Calculated properties

crystal; system; functional; remark; reactant adsorption energy (negative if bound) [eV]; energy change on forming the product from the separated reactants [eV]
otherwise Cl-covered Si(001)-2×1; reaction SiF4(g) → SiF3* + F* (dissociative adsorption) at the two atoms of one dimer (bare Si and bare Si), 2.36 nm² cell; HSE06-D3(BJ)//r2SCAN+rVV10; not checked against measurements; -0.36; -1.81